First-principles data

| crystal | space group | case | method | computed band gap [eV] |
|---|---|---|---|---|
| CdSnS2 | Amm2 | - | rVV10 | 0.00 |
| Ba2SrAs2 | P-3m1, no. 164 | +1.5% equibiaxial strain in (0001), other strain components zero | M06 | 1.59 |
| TaNb3As2P2 | Cm, no. 8 | -3.6% (001) biaxial strain | WC | 0.00 |
| MgRhCu2 | I-4m2, no. 119 | - | PBEsol+DMFT | 0.00 |